{"compound": "the aqueous reaction HF + Si(OH)2(OSiH3)(CH2NH2) → SiF(OH)2(CH2NH2) + SiH3(OH)", "system": "undissociated molecules at 1 mol/L in pure water, no explicit solvent", "method": "PBE0-D3(BJ)/SMD//B3LYP-D4", "remark": "checked against only a few measurements; the continuum hydrates HF too weakly", "Gibbs free energy change for the reaction at 25 °C [kJ mol⁻¹]": -38.2}
{"compound": "the aqueous reaction NH3 + Si(OH)(OSiH3)3 → Si(OH)(NH2)(OSiH3)2 + SiH3(OH)", "system": "undissociated molecules at 1 mol/L in pure water, no explicit solvent", "method": "ωB97M-V/SMD//B3LYP-D4", "remark": "checked against only a few measurements", "Gibbs free energy change for the reaction at 25 °C [kJ mol⁻¹]": 49.3, "Eel(products) − Eel(reactants) [kJ mol⁻¹]": 53.3}
{"compound": "reaction H2O + SiCl(OH)2(NHSiH3) → SiH3(NH2) + SiCl(OH)3 in aqueous solution", "system": "1 mol dm⁻³ in pure water, undissociated forms, no explicit solvent", "method": "LC-ωPBE-D3(BJ)/SMD//B3LYP-D4", "remark": "checked against only a few measurements", "Gibbs free energy change for the reaction at 25 °C [kJ mol⁻¹]": -29.9}
{"compound": "reaction HOCl + Si(OH)3(SiH3) → HCl + Si(OH)3(OSiH3) in aqueous solution", "system": "1 mol dm⁻³ in pure water, undissociated forms, no explicit solvent", "method": "ωB97M-V/C-PCM//B3LYP-D4", "remark": "checked against only a few measurements", "Gibbs free energy change for the reaction at 25 °C [kJ mol⁻¹]": -467.1}
{"compound": "the aqueous reaction HF + Ge(OH)(SiH3)3 → GeF(OH)(SiH3)2 + SiH4", "system": "undissociated molecules at 1 mol/L in pure water, no explicit solvent", "method": "PBE0-D3(BJ)/SMD//B3LYP-D4", "remark": "checked against only a few measurements; the continuum hydrates HF too weakly", "Gibbs free energy change for the reaction at 25 °C [kJ mol⁻¹]": -38.2}
{"compound": "solution-phase reaction NH2OH + Ga(OH)2(OGa(OH)2(H2O))(H2O) → Ga(OH)2(ONH2)(H2O) + Ga(OH)3(H2O) (H2O solvent)", "system": "1 mol dm⁻³ in pure water, undissociated forms, no explicit solvent", "method": "DLPNO-CCSD(T)/CBS//B3LYP-D4 plus ωB97M-V/SMD solvation", "remark": "checked against only a few measurements", "Gibbs free energy change for the reaction at 25 °C [kJ mol⁻¹]": 13.1}
{"compound": "reaction HF + SiF3(NH2) → SiF4 + NH3 in aqueous solution", "system": "1 mol dm⁻³ in pure water, undissociated forms, no explicit solvent", "method": "DLPNO-CCSD(T)/CBS//B3LYP-D4 plus ωB97M-V/SMD solvation", "remark": "checked against only a few measurements; the continuum hydrates HF too weakly", "Gibbs free energy change for the reaction at 25 °C [kJ mol⁻¹]": -47.5}
{"compound": "aqueous reaction H2O2 + H12Si6 (SMILES [SiH2]1[SiH2][SiH2][SiH2][SiH2][SiH2]1) → H2O + H12OSi6 (SMILES O1[SiH2][SiH2][SiH2][SiH2][SiH2][SiH2]1)", "system": "1 mol dm⁻³ in pure water, undissociated forms, no explicit solvent", "method": "PBE0-D3(BJ)/SMD//B3LYP-D4", "remark": "checked against only a few measurements", "Gibbs free energy change for the reaction at 25 °C [kJ mol⁻¹]": -450.8}
{"compound": "the aqueous reaction HF + SiH3(GeH3) → GeH2F(SiH3) + H2", "system": "undissociated molecules at 1 mol/L in pure water, no explicit solvent", "method": "ωB97M-V/SMD//B3LYP-D4", "remark": "checked against only a few measurements; the continuum hydrates HF too weakly", "Gibbs free energy change for the reaction at 25 °C [kJ mol⁻¹]": -25.3, "Eel(products) − Eel(reactants) [kJ mol⁻¹]": -21.6}
{"compound": "aqueous reaction H2O + H9N3O2Si3 (SMILES O[Si]1(O)N[SiH2]N[SiH2]N1) → Si(OH)3(NHSiH2NHSiH2NH2)", "system": "1 mol dm⁻³ in pure water, undissociated forms, no explicit solvent", "method": "PBE0-D3(BJ)/SMD//B3LYP-D4", "remark": "checked against only a few measurements", "Gibbs free energy change for the reaction at 25 °C [kJ mol⁻¹]": -30.7}
{"compound": "reaction H2O + Ge(OH)(GeH3)2(SiH3) → GeH4 + Ge(OH)2(GeH3)(SiH3) in aqueous solution", "system": "1 mol dm⁻³ in pure water, undissociated forms, no explicit solvent", "method": "LC-ωPBE-D3(BJ)/SMD//B3LYP-D4", "remark": "checked against only a few measurements", "Gibbs free energy change for the reaction at 25 °C [kJ mol⁻¹]": -6.5}
{"compound": "aqueous reaction H3PO4 + [SiF3(OB(OH)3)]⁻ → SiF3(OP(O)(OH)2) + [B(OH)4]⁻", "system": "1 mol dm⁻³ in pure water, undissociated forms, no explicit solvent", "method": "r2SCAN-D4/SMD//B3LYP-D4", "remark": "checked against only a few measurements", "Gibbs free energy change for the reaction at 25 °C [kJ mol⁻¹]": 51.6}